Calculated properties

gaseous Ru(OH)4, name: tetrahydroxoruthenium
functional: ωB97M-V//ωB97X-D3(BJ)
ground-state 2S + 1 value: 1

Mg substituting for one Mo atom at a depth of 1.4 Å in Mo(100)
functional: r2SCAN+rVV10 on rescaled rev-vdW-DF2 geometries
remark: the same calculation in rev-vdW-DF2 missed its lab check on pure metals; reference state: run without spin, though it may be magnetic
energy of the impurity at this site relative to the same kind of site 4.6 Å deep (negative means more stable here): -0.20 eV

van der Waals heterostructure of monolayer WS₂ on polar monolayer Al₂Se₃ (α-In₂Se₃ structure), 2×2/√3×√3 stacking, 30° rotation, mismatch taken up by the polar layer, its sixfold-coordinated side facing WS₂ and its dipole pointing away
functional: rev-vdW-DF2
remark: not checked against measurements
VBM relative to the vacuum level above: -5.942 eV
CBM energy referenced to the top-surface vacuum level: -4.979 eV

alpha-quartz silicon dioxide (P3₂21), carbon-copper pair (C_Si–Cuᵢ), lowest formation energy configuration for each q
functional: HSE
remark: not checked against measurements
relaxation volume of the defect with charge +1, electron chemical potential at the VBM: -29.3 Å³
ΔV_rel (q = +1, E_F = E_C): -12.5 Å³
strain derivative of the defect formation energy, dE_f/dε, for biaxial tension in the (001) plane, q = +1, E_F at the VBM: 94 meV/%
dE_f/dε for uniaxial stress ∥ [100] (ε > 0 in tension, q = +1, E_F = E_VBM, min. over orientations): 12 meV/%
max ∂E_form/∂ε for [100] uniaxial stress, tension positive, maximum taken over orientations, charge state q = +1, ε_F = VBM: 65 meV/%

amorphous indium gallium zinc oxide with an atomic ratio of In:Ga:Zn = 1:2:1, In atom (bonded to 6 O at 2.03 to 2.49 Å), pristine, quenched model 3
functional: r2SCAN with semicore states
remark: such values missed their lab check, which had only other elements; a learned potential made the glass
C_Q(¹¹⁵In): -438 MHz

elemental silicon (Si) (Fd3̄m), stretched along [111], otherwise unconstrained
functional: r²SCAN
transverse strain along [11̄0] at 1% tensile strain: -0.2 %
transverse strain along [11̄0] at 2.5% tensile strain: -0.4 %
transverse strain along [11̄0] at 5% tensile strain: -0.7 %
transverse strain along [11̄0] at 7.5% tensile strain: -1.0 %
transverse strain along [11̄0] at 10% tensile strain: -1.2 %
transverse strain along [11̄0] at 12.5% tensile strain: -1.4 %

perovskite phase of BaSnO₃, P4/mmm phase, (001) film, biaxial strain of +1%
functional: r2SCAN+rVV10
remark: not checked against measurements
mean bond distance around Ba: 2.927 Å
shortest Ba–X bond (X = any bonded atom): 2.920 Å
ECoN(Ba): 12.0
max. Ba displacement from ideal site: 0.00 Å
mean bond distance around Sn: 2.069 Å
shortest Sn–X bond (X = any bonded atom): 2.048 Å

HO₂⁻-mediated Si–H bond oxidation of the Si model cluster SiH₂(SiH₃)–H in water, extra explicit H2O: 3, etchant: 1 mol/L, reaction type: multistep oxidation
functional: LC-ωPBE-D3(BJ)/SMD//B3LYP-D4
remark: this method missed its lab check
Δ‡G at 25 °C (greatest increase from the reactants or any preceding local minimum): 106.0 kJ/mol
log10 of the Eyring rate constant per bond (s⁻¹) at 25 °C and 1 M etchant: -5.8

gaseous TiMe
functional: PBE0-D3(BJ)
energy of the broken-symmetry doublet relative to the quartet: 44.7 kJ/mol

monoclinic ZrO2 (P21/c), Re on Zr's site, net spin 1 μB at charge +2 and 2 μB at charge +1
functional: HSE
remark: the host also self-traps holes; such values missed their lab check
PL FWHM (0 K, hole capture, initial charge +1): 0.51 eV

a 5-layer stack of WSe2 in AbA CaC BcB AbA BaB stacking, sites lettered from the bottom, anions in capitals
functional: LDA
remark: not checked against measurements; the LDA lacks long-range dispersion
per-interface interlayer cohesive energy: 12.69 meV Å⁻²

hydroxylated monoclinic HfO₂(1̄11) with 2.3 terminal and 2.3 bridging OH per nm², after adsorption of 0.8 HCl per nm², cell area 1.31 nm²
functional: r2SCAN+rVV10
remark: from a provisional projection
arithmetic mean of the H-O ICOHP over added H atoms bonded to 1 O: -8.41 eV
mean ICOBI per H–O bond, added H with 1 O neighbors: 0.65

Ir_6 cluster on the clean wurtzite ZnO(101̄0) surface, unreacted with the surface
functional: r2SCAN+rVV10
remark: this method missed its lab check; a larger cell may hold a lower, longer shape; rests on an intact structure that is metastable against reacting with the surface; the flat form isn't level
energy of the heaped or upright form less the flat-lying form: 0.06 eV

amorphous In-Zn oxide (In:Zn = 1:3), O atom (neighbours In at 2.05 Å (which has 6 O), In at 2.08 Å (4 O), In at 2.16 Å (6 O); 2.49 Å from the defect) at an O vacancy holding two H (charge +1; as two H on metals; the missing O was bonded to 1 In and 3 Zn; nearest metals In at 1.9 Å, Zn at 2.1 Å, Zn at 2.2 Å, Zn at 2.4 Å and In at 3.3 Å)
functional: r²SCAN
remark: a learned potential made the glass; the structure isn't a minimum in HSE06; this form is never the stable one in HSE06
¹⁷O isotropic hyperfine coupling constant: -16.3 MHz
smallest-magnitude ¹⁷O A-tensor principal component: -5.6 MHz
¹⁷O hyperfine coupling A_yy (intermediate-magnitude principal value): -5.8 MHz
principal ¹⁷O hyperfine coupling constant of largest magnitude: -37.5 MHz

interstitial F at the coincidence interface of C54 TiSi2(001) with bcc Ta(110), most stable site, one solute atom per 1.18 nm², matched at 6:15 surface cells, rotated by 10.7°, Ta strained by 1.6% and 0.2%, with a the shortest axis and c the longest
functional: r²SCAN
remark: an idealized interface, with no sites tried inside the Ta
shortest F–Ti interatomic distance involving the solute: 2.02 Å
shortest F–Ta interatomic distance involving the solute: 2.32 Å
shortest F–Si interatomic distance involving the solute: 2.47 Å
Bader charge of solute F: -0.86 e
Voronoi volume of the F solute: 12.4 Å³

perovskite phase of BaCeO₃, space group 62 (Pnma), zero applied stress, pseudo-cubic basis with c ≥ b ≥ a
functional: r2SCAN+rVV10
remark: not checked against measurements
mean metal–anion–metal bridging angle between octahedra: 155.7 °
largest absolute difference between a cell angle and 90°: 0.2 °

gaseous SnMe3, name: trimethyltin
functional: ωB97M-V without VV10//ωB97X-D3(BJ)
remark: not checked against measurements
rotationally averaged electronic polarisability in the static limit: 12.9 Å³

amorphous In-Ga oxide (In:Ga = 1:2), Ga atom (bonded to 5 O at 1.83 to 2.00 Å), defect-free, quenched sample 1
functional: r²SCAN
remark: such values missed their lab check; a learned potential made the glass
quadrupole interaction constant C_Q of the ⁷¹Ga nucleus: -17.6 MHz
quadrupole asymmetry parameter η: 0.55

hydrogenated amorphous silicon carbon nitride (SiCN:H) with 39 at.% H (model composition Si₃₆N₂₂C₂₈H₅₄), reaction Si-N + HF → Si-F + H-N of one molecule with one Si-N bond, at one 1.77 Å bond picked as typical, with the attacked Si bonded to 1 N and 3 C, and the leaving N to 3 Si at angles of 113° and 119° to the bond, at the transition state
functional: r2SCAN+rVV10
remark: the glass is a bond-switching model; the highest of 2 saddles
imaginary normal-mode frequency with the remainder of the glass matrix immobilized: 224 cm-1
interatomic distance from the attacked Si center to the leaving-group N: 1.94 Å
distance between the attacked Si and the F of the molecule: 2.21 Å
d(F_molecule–H_transferred): 1.50 Å
separation between the departing nitrogen and the hydrogen being transferred: 1.08 Å

a free-standing (101) film of 6 cation layers cut from tetragonal (P42/nmc) HfO2, indexed on a 3.6 × 3.6 × 5.2 Å cell, bare, doped with 2 Dy for Hf and 1 O vacancy per 45 Å² cell, dopants in the second cation layer
functional: PBEsol on r2SCAN+rVV10 geometries
remark: not checked against measurements; the doped film is only metastable
solution energy (taking up bixbyite Dy2O3 and giving off monoclinic HfO2): -0.707 eV per Dy
ΔE_vac(doped) − ΔE_vac(undoped) with ΔE_vac taken as dopant-side face minus far face: -1.04 eV

gaseous NiH2, name: nickel dihydride
functional: r2SCAN-D4//ωB97X-D3(BJ)
remark: not checked against measurements
anion VDE: 1.80 eV

gas-phase reaction Ga(dmae) → Ga + dmae, dmae: 2-dimethylaminoethoxo
functional: a collision-limit estimate on ωB97M-V//PBE0-D3(BJ)
remark: not checked against measurements
log₁₀ of the upper-bound high-pressure-limit rate coefficient in s⁻¹ at 200 °C: -30.0
log₁₀ of the upper-bound high-pressure-limit rate coefficient in s⁻¹ at 300 °C: -21.7
log₁₀ of the upper-bound high-pressure-limit rate coefficient in s⁻¹ at 400 °C: -16.0

gas-phase reaction TiCl4(NMe3) → TiCl4 + NMe3
functional: ωB97M(2)//PBE0-D3(BJ)
remark: not checked against measurements
reaction enthalpy for bond cleavage at 298 K: 73.8 kJ/mol

2×1-reconstructed clean Si(001), reaction Si2H6(g) → Si2H5* + H* (dissociative adsorption) at neighbouring atoms of two dimers in one row (bare Ge and bare Ge), surface supercell of 2.36 nm²
functional: r2SCAN+rVV10
remark: a state with two lone dangling bonds may have a lower, spin-polarized form
ZPE(product) − ZPE(separated reactants): 0.02 eV

reaction ZrI3* → ZrI2* + I* on Si-terminated ZrSi2(021) (axes c < a < b)
functional: harmonic transition-state theory on rev-vdW-DF2
remark: this method missed its lab check on barriers
log10 of the forward rate constant in s⁻¹ at 200 °C: 7.9
log10 of the forward rate constant in s⁻¹ at 300 °C: 8.7
log10 of the forward rate constant in s⁻¹ at 400 °C: 9.2
log10 of the site-normalized backward rate constant in s⁻¹ at unit coverages, 300 °C: 7.3

alpha-aluminium oxide (R3̄c), hydrogen at an interstitial site (Hᵢ), defect charge -1, S₆ point symmetry
functional: RPBE at r2SCAN's lattice
mean separation of the defect's hydrogen atom from 2 neighbouring aluminum atoms: 1.659 Å

the aqueous oxidation of the Ge-Si bond of GeHF2-SiH3 (a cluster model of SiGe) by peracetic acid, 3 further explicit waters, etchant at 1 mol/L, multistep oxidation
functional: LC-ωPBE-D3(BJ)/SMD//B3LYP-D4
remark: this method missed its lab check
G_rel of the reactant complex (RC) at 25 °C, with the infinitely separated reactants set to zero: 23.9 kJ/mol
G(intermediate) − G(separated reactants) with the bond still intact at 25 °C: 75.0 kJ/mol
Gibbs energy of the second transition state relative to the separated reactants (2 Ge-O bonds form, Ge-Si breaks, O-O breaks and 2 H transfers, 25 °C): 91.8 kJ/mol
product-complex free energy at 25 °C, referenced to the free reactants: -433.0 kJ/mol

α-AlF₃(011̄2), six-coordinated site, ligand transfer F* + HCl → Cl* + HF, which hands Cl to a top Al atom (originally bonded to 6 F), cell area 1.92 nm²
functional: ωB97M-V//r2SCAN+rVV10
remark: r2SCAN+rVV10 missed its lab check on barriers; a higher saddle may lie on the way; a lower path may exist; the barrier may be largely the molecule's release from another site; the saddle may be that of another motion
E_a from the adsorbed state: 1.27 eV
TS energy relative to separated reactants: 0.31 eV
E_a,rev (from the adsorbed products): 1.32 eV
overall energy barrier, desorption included (largest energy rise from any state to any later state): 1.32 eV

freestanding Hf₀.₅Zr₀.₅O₂ membrane with (001) faces and 8 cation layers, derived from the monoclinic P21/c polymorph, Hf/Zr/Hf/Zr plane sequence, 2 O replaced per side per 27 Å² cell, with 2 F for every O removed
functional: r2SCAN on r2SCAN+rVV10 geometries
remark: not checked against measurements
specific surface energy (mean of both faces, relative to the crystal and free HF and H2O at 0 K): -1.10 J/m²
energy with respect to the bulk monoclinic (P21/c) phase and isolated HF and H₂O molecules at 0 K: -227.8 meV per cation
parent bulk phase energy with the monoclinic (P21/c) bulk set to zero: 0.3 meV per cation
ΔE per O → 2 F exchange vs. the bare slab (HF in, H₂O out, negative if favorable): -2.303 eV
magnitude of the vacuum-level offset between the two faces: 0.08 eV

gas-phase dissociative ionization e⁻ + NbF4(NHMe) → NbF4 + NHMe⁺ (rearranged) + 2 e⁻
functional: PBE0-D3(BJ)//ωB97X-D3(BJ)
remark: not checked against measurements
0 K thermochemical limit for the reaction: 9.30 eV

4H-SiC (P63mc), Nb on Si's site, 4H polytype, quasi-cubic (k) Si site, charge +1, no free-carrier scattering, 1e20 defects/cm³
functional: HSE06 (partly with r2SCAN force constants) + T-matrix and Boltzmann transport
remark: the same calculation in r2SCAN missed its lab check on dopants that give free carriers; the defect's scattering is probably a little low; from a small supercell, whose images affect the defect strongly
mean phonon-defect scattering rate τ⁻¹ at 2 THz from the force-constant perturbation V_K alone: 0.26 ns⁻¹
mean phonon-defect scattering rate τ⁻¹ at 3 THz from the force-constant perturbation V_K alone: 1.4 ns⁻¹
mean phonon-defect scattering rate τ⁻¹ at 4 THz from the force-constant perturbation V_K alone: 4.9 ns⁻¹
mean phonon-defect scattering rate τ⁻¹ at 6 THz from the force-constant perturbation V_K alone: 44 ns⁻¹
mean phonon-defect scattering rate τ⁻¹ at 8 THz from the force-constant perturbation V_K alone: 100 ns⁻¹
mean phonon-defect scattering rate τ⁻¹ at 12 THz from the force-constant perturbation V_K alone: 35 ns⁻¹

wurtzite Al0.75Sc0.25N with Zr on 6.25% of the cation sites and compensating vacancies on 2.08% of the cation sites, (0001) film at -3% biaxial strain, one quasi-random Al32Sc12Zr3N48 cell, single domain
functional: r²SCAN
remark: not checked against measurements
e33: 1.75 C/m²
e31: -0.75 C/m²
e15: -0.44 C/m²
effective piezoelectric stress coefficient e31,f of a clamped film: -1.59 C/m²